A (101̄0) slab of hexagonal ZnCo₃B₂ (P6/mmm) (no spin) was studied in r²SCAN, where its γ_surf equals 2.15 J/m2.

A (201) slab of monoclinic Sc₂Ca₇O₁₀ (C2/m) was studied in r²SCAN, where its γ_surf equals 0.83 J/m2.

A (201̄) slab of monoclinic Sn₄RhLa₄ (C2/m) was studied in r²SCAN, where its γ_surf equals 0.62 J/m2.

Within r²SCAN, a (100) slab of monoclinic Sn₂Hf₃O₈ (P2₁/c) is found to have a γ_surf of 0.11 J/m2.

A (011̄2) slab of trigonal Y₂KSbTe₂ (P3̄m1) was studied in r2SCAN+rVV10, where its γ_surf equals 0.50 J/m2.

Within r²SCAN, a (213̄0) slab of hexagonal WNb₂C₃ (P6̄2m) is found to have a γ_surf of 2.80 J/m2.

A (112̄1) slab of hexagonal Rh₃Ni₂Ca (P6/mmm) (no spin) was studied in r²SCAN, where its γ_surf equals 1.87 J/m2.

Within r²SCAN, a (100) slab of tetragonal Cd₃SiO₅ (P4/nmm) is found to have a γ_surf of 1.05 J/m2.